NiPdPt2Co4O8 in C2/m, monoclinic | PBE | avg. distance from Pd to its 2 NNs: 2.004 Å | avg. distance from Ni to its 2 NNs: 1.920 Å
Rb4PdPtC4 in C2/m, monoclinic | PBE | avg. distance from Pd to its 2 NNs: 2.004 Å | avg. distance from Pt to its 2 NNs: 1.983 Å